Calculated properties

When RuMn$_2$CoN$_4$ (space group P1, No. 1) is calculated with DFT (r2SCAN), the elastic constant C$_{11}$ is 159 GPa, the elastic constant C$_{12}$ is 113 GPa, the elastic constant C$_{13}$ is 79.5 GPa, the elastic constant C$_{22}$ is 211 GPa, the elastic constant C$_{23}$ is 123 GPa and the elastic constant C$_{33}$ is 136 GPa.
We ran DFT (r2SCAN) on MnZr$_6$Ge$_2$ (space group P$\bar{6}$2m, No. 189) (remark: metallic, and in good metals electrons carry most of the heat) and found that its Pugh ratio (K/G) is 1.94, its speed of sound (longitudinal) is 5.18 km s⁻¹, its shear-wave speed c$_s$ is 2.86 km s⁻¹, its mean sound velocity v$_m$ is 3.19 km s⁻¹, its Debye temp. is 349 K and its minimal lattice thermal conductivity (k$_{min}$) is 0.82 W/mK.
When Zn$_3$Ag$_2$ (space group Immm, No. 71) is calculated with DFT (r2SCAN), the imaginary dielectric function ε$_2$ (interband only) at 3 eV is 6.8 and the imaginary dielectric function ε$_2$ (interband only) at 5 eV is 2.8.
When RuNaP$_2$O$_7$ (space group C2, No. 5) is calculated with DFT (r2SCAN), the DOS effective mass m$_d$* of the conduction band is 1.9 m₀, the conduction band effective density of states N$_c$ at 300 K is 6.6e+19 cm⁻³, the gap to the next-higher conduction band in the same spin channel is 1.92 eV, the absolute energy difference between the majority- and minority-spin conduction band edges is 1.18 eV, the effective mass (holes) is 3.3 m₀ and the hole density-of-states effective mass is 2.3 m₀.